VNb2TaO8 (vanadium niobium tantalum oxide) (Pm) (+2.25% shear strain between [010] and [100]) was studied in PBEsol, where its density of electronic states g(E) within roughly 0.4 eV on either side of the Fermi level equals 0.486 states/eV per atom, its spin polarization ratio near the Fermi energy equals 34.51 %, its largest single-site spin moment (m_max) equals 1.771 μB, its energy relative to the unstrained structure equals 1.652 meV atom⁻¹ and its shearing stress (τ) equals 2.066 GPa.